| crystal | space group | functional | result |
|---|---|---|---|
| AlAsGa$_{2}$Sb$_{2}$ | Imm2 | r²SCAN | hole effective mass m$_{h}$* harmonically averaged over directions 0.133 m_0 |
| CuSi$_{2}$Zr$_{6}$ | P$\bar{6}$2m | PBEsol | cell volume per atom 19 Å3/atom |